Task: estimate the DFT-r2SCAN result for CoPtRh3Al3 [P4mm, No. 99].
Answer: elastic stiffness coefficient c44 122.3 GPa, Poisson's ratio from the Hill-averaged bulk and shear moduli 0.285, polycrystalline longitudinal sound velocity 5.970 km/s, transverse sound velocity v_t of the polycrystalline aggregate 3.274 km/s and Debye temperature from elastic constants 460.9 K

Q: What does MACE-MPA-0 (machine-learned potential) give for FePd5Sb [P4/mmm, No. 123]?
A: The elastic stiffness coefficient c44 is 73.57 GPa, the Poisson's ratio from the Hill-averaged bulk and shear moduli is 0.329, the polycrystalline longitudinal sound velocity is 4.540 km/s, the transverse sound velocity v_t of the polycrystalline aggregate is 2.293 km/s and the Debye temperature from elastic constants is 298.9 K.

Q: What does MACE-MPA-0 (machine-learned potential) give for Ti3VPt2Si3 [P3m1]?
A: The elastic stiffness coefficient c44 is 13.83 GPa, the Poisson's ratio from the Hill-averaged bulk and shear moduli is 0.417, the polycrystalline longitudinal sound velocity is 4.528 km/s, the transverse sound velocity v_t of the polycrystalline aggregate is 1.705 km/s and the Debye temperature from elastic constants is 223.2 K.

Q: What does PET-MAD-S 1.6 (machine-learned potential) give for ordered PbS0.25Se0.5Te0.25 [R3m, No. 160]?
A: The elastic stiffness coefficient c44 is 37.15 GPa, the Poisson's ratio from the Hill-averaged bulk and shear moduli is 0.289, the polycrystalline longitudinal sound velocity is 3.137 km/s, the transverse sound velocity v_t of the polycrystalline aggregate is 1.708 km/s and the Debye temperature from elastic constants is 182.1 K.